Computed values

Compound & Case & Theory & out-of-plane distance between the interfacial atomic planes of layers 1 and 2 from the bottom [angstrom] & out-of-plane distance between the interfacial atomic planes of layers 2 and 3 from the bottom [angstrom] & out-of-plane distance between the interfacial atomic planes of layers 3 and 4 from the bottom [angstrom] \\
\hline
a 4-layer stack of GaSe in AbbA CaaC AccA CbbC stacking & sites lettered from the bottom, anions in capitals & r²SCAN+rVV10 & 3.310 & 3.329 & 3.310 \\